Simulation summary

- Ta$_{4}$Nb$_{2}$Mo$_{5}$W intermetallic [I4/mmm, #139]: GGA-PBEsol bulk modulus 245 GPa